DFT results

PBEsol ΔSCF on r²SCAN geometries gives Pt_Zr in monoclinic zirconium dioxide (charge -2, atom: Zr with 7 O at 1.96 to 2.30 Å, 4.1 Å from the defect) (remark: such values missed their lab check, which had only other elements) a Zr 3d core-level shift (CLS) referenced to the ideal bulk crystal of -0.65 eV.

r²SCAN ΔSCF on HSE06 geometries gives a Zr atom (bonded to 7 O at 2.01 to 2.72 Å; 3.9 Å from the defect's centre; 1.6 Å into the amorphous ZrO2 from the interface) at interstitial H (charge +1; 1.6 Å into the amorphous Al2O3 from the interface) in a stack of amorphous Al₂O₃ with an amorphous ZrO₂ overlayer (remark: atoms' shifts narrowly missed their lab check; one small model of the interface) a Zr 3d BE shift vs. the same atom without the defect of 0.30 eV.

PBEsol ΔSCF on HSE06 geometries gives a Zr atom (bonded to 5 O at 1.88 to 2.22 Å; 1.3 Å into the monoclinic ZrO2 from the interface) in a stack of monoclinic ZrO2(001) on amorphous SiO2 (remark: atoms' shifts narrowly missed their lab check; one small model of the interface) a ΔEB(Zr 3d) relative to the average inside monoclinic ZrO₂ of -0.08 eV, an initial-state part of the Zr 3d shift (relative to the mean line inside the monoclinic ZrO2) of -0.27 eV and a final-state (screening) part of the Zr 3d shift (relative to the mean line inside the monoclinic ZrO2) of 0.19 eV.

LAK ΔSCF on r²SCAN geometries predicts that a Zr atom (bonded to 7 O at 2.08 to 2.60 Å; 3.4 Å from the defect's centre; 2.9 Å into the orthorhombic Hf0.5Zr0.5O2 from the electrode's outer plane that the polarization points towards) at H on O's site (1.1 Å outside the electrode's outer plane that the polarization points towards) in a stack of o-phase Hf₀.₅Zr₀.₅O₂ with W(001) top and bottom electrodes and 6.0 added O per nm² (remark: atoms' shifts narrowly missed their lab check; one small model of the interface; the stack has a lower, rebuilt form; includes a wider rearrangement of the stack; without the defect, a final state screened by an electron from the metal, up to 1 eV under the poorly screened one; a final state screened by an electron from the metal, up to 1 eV under the poorly screened one) has a Zr 3d BE shift vs. the same atom without the defect of 0.18 eV.

HSE06 ΔSCF on r²SCAN geometries gives a F_O-N_O pair in HfZrO₄ (HZO) (space group Pc, monoclinic) (polar orthorhombic phase, Hf and Zr in alternate (001) planes, charge +2, on the O site with 2 Hf at 2.04 to 2.13 Å and 1 Zr at 2.17 Å and the O site with 2 Zr at 2.04 to 2.16 Å and 1 Hf at 2.13 Å, atom: Zr with 5 O at 2.04 to 2.12 Å, 1 N at 2.17 Å and 1 F at 2.38 Å, 2.2 Å from the defect) (remark: such values missed their lab check, which had only other elements) a Zr 3d core-level shift (CLS) referenced to the ideal bulk crystal of 0.11 eV.

PBEsol ΔSCF on HSE06 geometries gives a Zr atom (bonded to 6 O at 2.03 to 2.29 Å and 1 H at 2.15 Å; bonded to the added H; 1.1 Å into the orthorhombic Hf0.5Zr0.5O2 from the interface) at interstitial H (charge -1; 0.4 Å into the amorphous SiO2 from the interface) in a stack of orthorhombic Hf0.5Zr0.5O2(100) on amorphous SiO2 (remark: atoms' shifts narrowly missed their lab check; one small model of the interface; the alloy is an ordered stand-in) a core-level Zr 3d binding-energy shift (relative to the mean line inside the orthorhombic Hf0.5Zr0.5O2 without the defect) of -0.22 eV, an initial-state part of the Zr 3d shift (relative to the mean line inside the orthorhombic Hf0.5Zr0.5O2 without the defect) of -0.32 eV and a screening part of the Zr 3d XPS chemical shift, measured from the mean line position within the orthorhombic Hf₀.₅Zr₀.₅O₂ with the defect absent of 0.10 eV.

PBEsol ΔSCF on r²SCAN geometries gives a Zr atom (bonded to 7 O at 2.08 to 2.34 Å; 2.6 Å from the defect's centre; 2.9 Å into the monoclinic ZrO2(010) from the electrode's outer plane) at interstitial H (2.0 Å into the monoclinic ZrO2(010) from the electrode's outer plane) in a stack of monoclinic ZrO₂(010) sandwiched between TiN(001) electrodes with an excess of 5.5 O atoms/nm² (remark: atoms' shifts narrowly missed their lab check; one small model of the interface; a final state screened by an electron from the metal, up to 1 eV under the poorly screened one; the shift's zero is unsure by a few tenths of an eV) a Zr 3d core-level binding-energy shift ΔEB from the mean peak position 3 to 5.5 Å from the metal in monoclinic ZrO₂(010) with the defect absent of -0.13 eV, a frozen-orbital (initial-state) contribution to the Zr 3d BE shift relative to the mean line of defect-free monoclinic ZrO₂(010) at 3–5.5 Å from the metal of 0.20 eV and a Zr 3d final-state shift relative to the mean line of defect-free monoclinic ZrO₂(010) between 3 and 5.5 Å from the metal of -0.33 eV.

HSE06 ΔSCF gives a Zr atom (bonded to 7 O at 2.06 to 2.34 Å; 4.1 Å into the orthorhombic Hf0.5Zr0.5O2 from the interface) in a stack of orthorhombic Hf0.5Zr0.5O2(100) on amorphous Al2O3 (remark: atoms' shifts narrowly missed their lab check; one small model of the interface; the alloy is an ordered stand-in) a ΔEB(Zr 3d) relative to the average in the orthorhombic Hf₀.₅Zr₀.₅O₂ interior of 0.18 eV.

HSE06 ΔSCF predicts that a Zr atom (bonded to 7 O at 1.96 to 2.41 Å; 0.3 Å into the amorphous SiO2 from the SiO2/ZrO2 interface nearest the channel's lower face) in a stack of ZrO2/SiO2 on Si(001) (remark: atoms' shifts narrowly missed their lab check; one small model of the interface; a final state kept from drawing electrons into an empty level; includes this model's interface dipole) has a Zr 3d chemical shift from the average binding energy in the bulk-like region of the amorphous ZrO₂ of 0.12 eV.

r²SCAN ΔSCF gives a Zr_Hf-Hᵢ pair in monoclinic hafnia (charge +1, atom: Zr with 7 O at 2.04 to 2.30 Å, part of the defect) (remark: such values missed their lab check, which had only other elements; less sure, as charge may have moved towards the hole) a Zr 3d core-level shift with respect to Zr_Hf in the 0 charge state of 0.34 eV and a Zr 3d XPS shift due to final-state effects (referenced to zirconium substituting for hafnium in the 0 charge state) of 0.00 eV.